Calculated properties

* α-cristobalite SiO2(101) with 4.9 single silanols per nm², band of the O-H stretch of hydrogen-bonded OH bonded to Si (2 modes per cell) at the reacting site after the step Hf-O-H* + SiH(NMe2)3 → Hf-O-SiH(NMe2)2* + HNMe2 (earlier: HfCl4 binds at O-H and loses Cl as HCl, then H2O replaces the grafted group's Cl with OH, releasing HCl (three times)), 1.6 nm² cell: PBEsol (remark: such values missed their lab check in r2SCAN+rVV10; the product may have lower forms) intensity-weighted mean harmonic frequency 2969 cm⁻¹
* α-alumina (space group R-3c, rhombohedral), pair made of a C substitutional on Al and an Al vacancy, charge +3, C3 symmetry: r2SCAN (remark: the ground state's spin is unsure) interatomic distance d_C–O from the defect C, averaged over 3 adjacent O atoms 1.290 Å, total magnetic moment (spin contribution) 5 μB
* Pd at an Ta site in a-Ir45Ta55, mean over sites: PBEsol on r2SCAN geometries (remark: the same calculation in r2SCAN missed its lab check; a learned potential made the glass; only 1 site gave a value; sites were chosen for an easy hop of the host's atom) activation energy offset from tantalum self-diffusion by vacancy hopping (migration energy difference minus vacancy binding energy) 0.00 eV
* *SiHF2 → *SiHF + *F over Pt(111): r2SCAN+rVV10//rev-vdW-DF2 (remark: the same calculation in rev-vdW-DF2 missed its lab check) reaction barrier measured from the adsorbed reactant 1.67 eV